B3PW91 predicts that TaNbSbO7F (Amm2) (remark: doubtful: it includes the strain energy of another functional's geometry) has an enthalpy of mixing ΔH_mix from the Cmmm end members Nb2SbO7F and Ta2SbO7F of 0.050 meV/atom.